{"formula": "zircon-type ZrSiO4", "case": "Cu substitutional on Si (Cu_Si), with the pure elements as reservoirs", "xc": "r2SCAN with HSE06 band edges", "remark": "not checked against measurements", "formation energy with Fermi level in mid gap [eV]": 8.55, "most stable charge with Fermi level in mid gap [e]": -2}
{"formula": "wurtzite GaN", "sg": "P63mc", "case": "Be on Ga's site next to a vacancy of N, charge +1, spin 1/2, about C3v symmetry, nucleus: N with 1 Be at 1.71 Å and 3 Ga at 1.94 to 1.97 Å, 3.3 Å from the atom with the most spin, mean of 3 alike", "xc": "r2SCAN on HSE06 geometries", "remark": "this charge is never the stable one", "quadrupole coupling eQVzz/h of ¹⁴N [MHz]": -0.85, "net spin on the atom (in its Voronoi cell) [electrons]": 0.008}
{"formula": "2H-tungsten(IV) selenide", "case": "N substitutional on Se (N_Se), 2H polytype, at the measured lattice, charge -1, C3v symmetry, local vibrational mode: the 2nd highest of 3, mainly a stretch of W-N, degenerate", "xc": "HSE06", "harmonic wavenumber [cm-1]": 580}
{"formula": "the reaction CCHCHCHCCHCHC* + O* → CCHCHCCCHCHC* + OH* on Pt(111)", "xc": "harmonic transition-state theory on optB88-vdW//rev-vdW-DF2", "remark": "the same calculation in rev-vdW-DF2 missed its lab check on barriers", "log10 of the forward rate constant in s⁻¹ (200 °C, per site at unit coverages)": 3.4, "log10 of the forward rate constant in s⁻¹ (300 °C, per site at unit coverages)": 5.1, "log10 of the forward rate constant in s⁻¹ (400 °C, per site at unit coverages)": 6.3, "log10 of the backward rate constant in s⁻¹ (300 °C, per site at unit coverages)": 4.0}
{"formula": "zinc-blende cadmium(II) telluride", "case": "Pb substitutional on Cd (Pb_Cd), charge 0", "xc": "r²SCAN", "remark": "such values missed their lab check, which had only other elements", "initial-state Te 3d binding-energy shift from the perfect crystal (mean over 4 atoms 3.1 Å from the defect's centre) [eV]": -0.15, "initial-state Cd 3d binding-energy shift from the perfect crystal (mean over 11 atoms 4.7 Å from the defect's centre) [eV]": 0.00, "initial-state Te 3d binding-energy shift from the perfect crystal (mean over 4 atoms 5.4 Å from the defect's centre) [eV]": 0.03}
{"formula": "hexagonal AlN (P63mc) with Bi substituting for 2.78% of the N atoms (1.3×10²¹ cm⁻³)", "case": "periodic array of neutral dopants, at the undoped r2SCAN lattice, no spin-orbit coupling", "xc": "LAK on r2SCAN geometries", "remark": "not checked against measurements", "theoretical mean energy of the Bi p level in the gap (above the valence band edge) [eV]": 2.07, "theoretical bottom of the Bi p level in the gap (above the valence band edge) [eV]": 1.83, "theoretical top of the Bi p level in the gap (above the valence band edge) [eV]": 2.46, "filling of the Bi p level in the gap [%]": 100, "share on Bi of the Bi p level in the gap [%]": 45}
{"formula": "RuAl (ruthenium monoaluminide)", "sg": "Pm-3m, #221", "case": "Os substitutional on Ru (Os_Ru)", "xc": "r²SCAN", "Bader charge of Os [e]": -2.65, "magnetic moment of Os [μB]": 0, "relaxation volume [Å³]": 0.4, "shortest Os-Al distance [Å]": 2.60, "shortest Os-Ru distance [Å]": 2.97}
{"formula": "H-free amorphous silicon oxycarbide with 9 at.% C (Si42C10O64 model)", "case": "reaction Si-C + H2S → Si-SH + H-C of one molecule with one Si-C bond, at one 1.93 Å bond picked as typical, with the attacked Si bonded to 2 O and 2 C, and the leaving C to 4 Si at angles of 108°, 111° and 127° to the bond", "xc": "r2SCAN+rVV10", "remark": "barely checked against measurements; the glass is a bond-switching model; probably about 0.2 eV too low, to judge by coupled cluster on molecules", "transition-state energy (relative to the free gas and the empty glass) [eV]": 2.95, "activation barrier (from the molecule's lowest state beside the bond) [eV]": 3.39}